* orthorhombic ordered In0.25Ga0.75As in Pmm2, +0.5% isotropic strain within the (010) plane: PBEsol lowest optical phonon frequency at Γ (imaginary shown as negative) 53.88 1/cm
* orthorhombic hafnium(IV) selenide in Pnma: r2SCAN lowest optical phonon frequency at Γ (imaginary shown as negative) 20.21 1/cm
* cubic Fe7Pd intermetallic in Im-3m: HSE06 lowest optical phonon frequency at Γ (imaginary shown as negative) 46.62 1/cm
* rutile-type zirconium(IV) oxide in P42/mnm: PBEsol lowest optical phonon frequency at Γ (imaginary shown as negative) 114.5 1/cm, isotropic average of the lattice thermal conductivity tensor at 300 K 16.95 W/m-K, in-plane (⊥ c) lattice thermal conductivity at 300 K 14.91 W/m-K, κL along the c axis at 300 K 21.02 W/m-K, isotopically pure lattice thermal conductivity κ_pure at 300 K, averaged over x, y and z 17.17 W/m-K [experiment: ZrO2 (fluorite, Fm-3m): thermal conductivity = 2.1 W/(m K); ZrO2 (phase not stated): thermal conductivity = 2 W/(m K) (ceramic, stabilised), thermal conductivity = 2.1 W/(m K) (ceramic, 298 K)]